rev-vdW-DF2 predicts that the band of the C-H stretch of CH2 bonded to C and N (the lower in wavenumber of 2 such; one mode per cell) at the reacting site before the step O-Hf(NEtMe)(OH)2* + H2O → O-Hf(OH)3* + HNEtMe (earlier: Hf(NEtMe)4 binds at O-H and loses NEtMe as HNEtMe, then H2O replaces the grafted group's NEtMe with OH, releasing HNEtMe (twice)) on α-cristobalite SiO2(101) slab bearing 4.9 single silanols (≡Si-OH) per square nanometer of surface (1.6 nm² cell) has an average length of the stretching bonds of 1.110 Å. LAK on r²SCAN geometries gives an O atom (bonded to 1 In, 1 Ga and 2 Zn at 1.88 to 2.19 Å) in a-In–Ga–Zn–O with cation ratio In:Ga:Zn = 2:1:3 (defect-free, quenched sample 6) (remark: such values missed their lab check; a learned potential made the glass) a NQCC C_Q for ¹⁷O of -2.33 MHz. r²SCAN with HSE06 band edges predicts that Pd at an interstitial site in hexagonal La2O3 (remark: a further charge may be stable; a lower state may be missing) has a lowest stable defect charge state of -2 e. HSE06-D3(BJ)//r²SCAN+rVV10 gives the ligand transfer F* + SiHCl(CH3)2 → Cl* + SiHF(CH3)2, which hands Cl to a top Ga atom (originally bonded to 6 F) on GaF3(01-12) at its sixfold site (2.01 nm² cell) (remark: not checked against measurements) a relative energy of the most stable bound configuration found, referenced to the separated reactants of -1.92 eV and a ΔE_rxn from the most strongly bound state found to the separated products of 1.31 eV. r²SCAN+rVV10 gives the etch step (*C)2(*CH)CH + HCl(g) → (*C)(*CH)CHCl + *CH (HCl breaking the C-C back bond) on diamond(100)-(2×1), with one H on each dimer atom (1.01 nm² cell) a d(C–Cl) of the new bond in the product of 1.84 Å and a d(C–H) of the new bond in the product of 1.05 Å. HISS predicts that Zn-on-Al substitutional defect near the amorphous Al2O3/amorphous In3GaZn2O8 heterointerface (2.3 Å into the amorphous Al2O3 from interface 2, at a site bonded to 4 O) (remark: one site in one model; the same calculation in HSE06 missed its lab check) has a (0/-1) charge transition level above the VBM of amorphous In3GaZn2O8 of 1.14 eV. DFT-r2SCAN predicts that Ga on Al's site next to a vacancy of O in alpha-Al2O3 (R-3c) (net spin 1 μB at charge -1 and 0 μB at charge -2) (remark: this method missed its lab check) has a (-/2-) thermodynamic transition level above the valence band edge of 6.60 eV and a (-/2-) thermodynamic transition level below the conduction band edge of 0.55 eV. DFT-PBEsol gives W diffusion along the Σ19 (116)[1-10] symmetric tilt grain boundary in bcc Mo (remark: the same calculation in r2SCAN missed its lab check) a segregation energy relative to the most stable site in bulk Mo (negative = favourable) of 0.00 eV. r²SCAN ΔSCF on r²SCAN+rVV10 geometries gives a Br atom (bonded to Br, and to Hf of the surface) of intact adsorbed Br2 on hydroxylated m-HfO2(-111) with terminal and bridging OH coverages of 2.3 and 2.3 nm⁻² (coverage 0.76 per nm²) (remark: not checked against measurements) a bromine 3d5/2 binding energy shift excluding final-state relaxation (measured from Br bonded to one neighbouring Br in Br2 vapour) of -0.16 eV. PBEsol ΔSCF on r²SCAN+rVV10 geometries predicts that an F atom (in ClF; bonded to Cl) of reacted ClF3 (split into ClF2 (on O and Zn) and F (on Zn)) on wurtzite ZnO(10-10) bearing 11.9 F per nm² after fluorination (coverage 0.75 per nm²) (remark: not checked against measurements; the surface is metastable, as it has a lower form; other products may be lower; less sure, as electrons probably drifted into a level that the hole pulls down) has a ΔBE F 1s vs. gaseous ClF3 reference averaged over 3 F atoms bonded to Cl of -0.69 eV. ωB97X-D3(BJ) predicts that gaseous Cr(CO)4(OH2)⁻ (doublet, anion of: aquatetracarbonylchromium) has a Hirshfeld charge on Cr of 0.12 e, a lowest sum of C and O Hirshfeld charges within one carbonyl ligand of -0.35 e, a highest Hirshfeld charge on any carbonyl ligand of -0.29 e, a ligand charge (Hirshfeld), aqua of 0.11 e, a Cr Hirshfeld spin population of 0.49 and a lowest Hirshfeld spin population among the carbonyl ligands of 0.01. r²SCAN+rVV10 gives the reaction Ti(OiPr)4 → Ti(OiPr)3* + OiPr* (dissociative adsorption) on bare monoclinic ZrO2(-111) (1.33 nm² cell) (remark: the saddle covers only a later part of the step) a saddle-point distance R(Ti···O) of the bond formed in the reaction of 2.68 Å, a saddle-point distance R(O···Zr) of the bond formed in the reaction of 2.08 Å and a TS bond length of the scissile Ti-O bond of 2.58 Å.